{"formula": "Hg2SbPO4I2", "sg": "Pm, no. 6", "xc": "DFT-LDA", "hole effective mass (harmonic mean over directions) [m₀]": 0.858}
{"formula": "MgGe2Zn2O5", "sg": "R3m", "xc": "r²SCAN", "hole effective mass (harmonic mean over directions) [m₀]": 0.738}
{"formula": "AgMgAsS4", "sg": "I-4, no. 82", "xc": "r²SCAN", "hole effective mass (harmonic mean over directions) [m₀]": 1.343}
{"formula": "LiAuF4", "sg": "I4/mcm, no. 140", "xc": "GGA-PBEsol", "hole effective mass (harmonic mean over directions) [m₀]": 1.953}
{"formula": "Zr3S5Te", "sg": "P31m", "xc": "DFT-LDA", "remark": "doubtful: the gap is so narrow that the bands may be inverted", "hole effective mass (harmonic mean over directions) [m₀]": 0.458}
{"formula": "Li4AuI2Cl", "sg": "P2/m, no. 10", "xc": "PBEsol+D3", "remark": "doubtful", "hole effective mass (harmonic mean over directions) [m₀]": 0.447}
{"formula": "CaGa2Te4", "sg": "P-42m, no. 111", "xc": "AK13", "remark": "doubtful", "hole effective mass (harmonic mean over directions) [m₀]": 1.442}
{"formula": "Te4As3PI4", "sg": "P3m1", "xc": "r2SCAN+D3(BJ)", "hole effective mass (harmonic mean over directions) [m₀]": 0.497, "highest Γ-point phonon frequency of the simulation cell [cm⁻¹]": 258.1, "energy of mixing ΔE_mix (reference states: TeAsI and TePI, both in space group P3m1) [meV atom⁻¹]": -0.737}
{"formula": "TlIn4Cl2Br3", "sg": "C2/m", "xc": "r2SCAN+rVV10", "remark": "doubtful", "hole effective mass (harmonic mean over directions) [m₀]": 0.308}
{"formula": "PdAs2", "sg": "C2/c, no. 15", "xc": "EV93", "hole effective mass (harmonic mean over directions) [m₀]": 0.246}
{"formula": "CrAlH6", "sg": "R-3, no. 148", "xc": "AK13", "remark": "doubtful", "hole effective mass (harmonic mean over directions) [m₀]": 5.663}
{"formula": "ordered Ba0.25Sr0.25Ca0.5S2", "sg": "P2, no. 3", "xc": "r2SCAN+rVV10", "hole effective mass (harmonic mean over directions) [m₀]": 0.662, "energy of mixing ΔE_mix (reference states: SrCaS4 and BaCaS4, both in space group P2/c) [meV atom⁻¹]": 3.881}
{"formula": "Ba5SrTe2Se4", "sg": "C2/m", "xc": "GGA-PBEsol", "hole effective mass (harmonic mean over directions) [m₀]": 0.471, "arithmetic mean of the Voigt and Reuss shear moduli [GPa]": 21.51, "modulus of elasticity (Hill average) [GPa]": 54.22, "Poisson's ratio (Voigt–Reuss–Hill average)": 0.260, "longitudinal acoustic velocity (polycrystalline average) [km/s]": 3.596}
{"formula": "Tl2SeI4", "sg": "I4/mmm, no. 139", "xc": "optB88-vdW", "hole effective mass (harmonic mean over directions) [m₀]": 0.919, "arithmetic mean of the Voigt and Reuss shear moduli [GPa]": 6.77, "modulus of elasticity (Hill average) [GPa]": 17.51, "single-crystal elastic constant C11 [GPa]": 31.06, "single-crystal elastic constant C12 [GPa]": 8.43}
{"formula": "BaSrCa2Bi2O", "sg": "I4mm, no. 107", "xc": "vdW-DF3-opt2", "hole effective mass (harmonic mean over directions) [m₀]": 0.176, "arithmetic mean of the Voigt and Reuss shear moduli [GPa]": 27.09, "modulus of elasticity (Hill average) [GPa]": 66.75, "single-crystal elastic constant C11 [GPa]": 82.86, "single-crystal elastic constant C12 [GPa]": 31.41}
{"formula": "Sr3PN", "sg": "Cm", "xc": "BLYP", "hole effective mass (harmonic mean over directions) [m₀]": 1.059}